Hf2NbAl (Cmcm) | PET-OMat-S (machine-learned potential) | volume: 19.5 Å³ per atom
CuRhI6 (C2/m) | r2SCAN+D3(BJ) | volume: 32.3 Å³ per atom
ordered W0.5Mo0.5Ni (P4/mmm) | SevenNet-l3i5 (machine-learned potential) | volume: 13.3 Å³ per atom
VNi3Se4 (P-43m) | DFT-PBEsol | volume: 18.9 Å³ per atom
Ni3In2Se2 (R-3m), -0.5% uniaxial strain along [1-100] | DFT-PBEsol | volume: 16.6 Å³ per atom
Ta2MnIn (P4/mmm) | DFT-r2SCAN | volume: 17.0 Å³ per atom
Mo3VSe4Te4 (Pm), -1.5% uniaxial strain along [010] | r2SCAN+rVV10 | volume: 23.1 Å³ per atom
ordered In0.5GaAl0.5PN (P2), uniaxial strain ε = -1% along [010] | DFT-r2SCAN | volume: 16.3 Å³ per atom
La4ZrN5 (I4/m) | DFT-HSE06 | volume: 16.8 Å³ per atom
CaCoRuGe2 (I-4m2) | DFT-r2SCAN | volume: 17.1 Å³ per atom
Na3VTe4 (I-43m) | vdW-DF3-opt2 | volume: 29.9 Å³ per atom
Sc6C (P-31m) | DFT-PBEsol | volume: 21.3 Å³ per atom